Task: estimate the r2SCAN+rVV10 result for Si0.5Ge0.5(100)-(2×1), with one Cl on each dimer atom, after adsorbing 6.5 O per nm² (1.23 nm² cell) (remark: a rebuilt layer, which a real surface needn't reach; one random arrangement of the alloy; this method missed its lab check on level shifts).
Answer: shift of the vacuum level from the unmodified surface, relative to the potential deep in the slab -0.19 eV

Task: estimate the r2SCAN+rVV10 result for a β-Si3N4(0001) slab functionalized with F (6.0 nm⁻²) and NH (6.0 nm⁻²), with HF subsequently adsorbed at 1.3 nm⁻² (1.50 nm² surface cell) (remark: a rebuilt layer, which a real surface needn't reach).
Answer: shift of the vacuum level from the unmodified surface, relative to the potential deep in the slab 0.07 eV

Q: What does RPBE//r2SCAN+rVV10 give for originally bare GaN(10-10) in which 1.0 N per nm² were replaced by 3 Cl apiece (0.99 nm² surface cell)?
A: The shift of the vacuum level from the unmodified surface, relative to the potential deep in the slab is 1.20 eV.

Task: estimate the HSE06//r2SCAN+rVV10 result for a rearranged form of amorphous InGaZnO4 with OH, after adsorbing 3.4 HF per nm² (1.16 nm² cell) (remark: a rebuilt layer, which a real surface needn't reach; one patch of a glass that a learned potential made).
Answer: shift of the vacuum level from the unmodified surface, relative to the potential deep in the slab 0.61 eV

Q: What does RPBE//r2SCAN+rVV10 give for initially bare Si(100), with buckled dimers (p(2×2)), after adsorbing 10.2 F per nm² (1.18 nm² cell) (remark: a rebuilt layer, which a real surface needn't reach; r2SCAN+rVV10 missed its lab check on level shifts)?
A: The shift of the vacuum level from the unmodified surface, relative to the potential deep in the slab is 1.23 eV.

Q: What does rev-vdW-DF2//r2SCAN+rVV10 give for amorphous Al2O3 with OH (rearranged, 7.2 HCl adsorbed per nm²) (1.11 nm² surface cell) (remark: a rebuilt layer, which a real surface needn't reach; one patch of a glass that a learned potential made)?
A: The shift of the vacuum level from the unmodified surface, relative to the potential deep in the slab is 1.71 eV.

Q: What does r2SCAN+rVV10 give for OH-covered m-HfO2(001) with 7.6 nm⁻² bridge-bonded OH, after one-for-one Br-for-OH exchange of 1.9 OH nm⁻² (1.05 nm² surface cell)?
A: The shift of the vacuum level from the unmodified surface, relative to the potential deep in the slab is 0.51 eV.

Q: What does rev-vdW-DF2//r2SCAN+rVV10 give for initially bare α-quartz SiO2(0001), closed by siloxane bridges, after adsorbing 2.8 HCl per nm² (1.44 nm² cell) (remark: a rebuilt layer, which a real surface needn't reach)?
A: The shift of the vacuum level from the unmodified surface, relative to the potential deep in the slab is -0.14 eV.

Q: What does RPBE//r2SCAN+rVV10 give for the hydroxyl-covered (111) facet of bixbyite-structured In2O3 carrying 3.4 bridged OH groups per square nanometer, after taking up 3.4 HCl per square nanometer (1.78 nm² surface cell) (remark: a rebuilt layer, which a real surface needn't reach)?
A: The shift of the vacuum level from the unmodified surface, relative to the potential deep in the slab is 1.53 eV.

Task: estimate the rev-vdW-DF2//r2SCAN+rVV10 result for HBr-covered rutile TiO2(110) (0.9 HBr/nm², initially bare) (1.15 nm² surface cell) (remark: sensitive to the slab's thickness).
Answer: shift of the vacuum level from the unmodified surface, relative to the potential deep in the slab 0.11 eV

Task: estimate the r2SCAN+rVV10 result for the (010) surface of β-Ga2O3, hydroxylated with 5.8 terminal and 5.8 bridging OH groups per nm², following replacement of 11.6 of these groups per nm² with chlorine atoms (1.37 nm² surface cell) (remark: a rebuilt layer, which a real surface needn't reach).
Answer: shift of the vacuum level from the unmodified surface, relative to the potential deep in the slab 1.56 eV

Q: What does rev-vdW-DF2//r2SCAN+rVV10 give for initially bare wurtzite ZnO(10-10), after replacing 0.7 O per nm² by S (1.34 nm² cell)?
A: The shift of the vacuum level from the unmodified surface, relative to the potential deep in the slab is 0.09 eV.

Task: estimate the RPBE//r2SCAN+rVV10 result for AlN(10-10), with one F on each top Al and one H on each top N, after replacing 2.2 N per nm² by 3 F each (0.93 nm² surface cell) (remark: a rebuilt layer, which a real surface needn't reach).
Answer: shift of the vacuum level from the unmodified surface, relative to the potential deep in the slab -0.10 eV